First-principles data

We ran DFT (PBEsol) on the germanium impurity atom on the (111) facet of copper (Cu) (Fm-3m) (unreconstructed (557) slab with close-packed, square-faceted steps and 12.4 Å terraces, Ge embedded in the outermost layer on central terrace Cu sites at 7.6 Å intervals parallel to the step) (remark: converged only to about 0.04 eV) and found that its WF shift vs. the pristine surface is 0.00 eV.